We ran isotropic Eliashberg theory in r2SCAN on Y3MgN in Pm-3m and found that its superconducting critical temperature T_c (isotropic Migdal–Eliashberg, r2SCAN, with any spin–orbit coupling correction) is 0.0 K.
We ran r2SCAN+rVV10 on a (01-18)-oriented surface of Sm-type Tb and found that its surface energy is 1.2 J/m².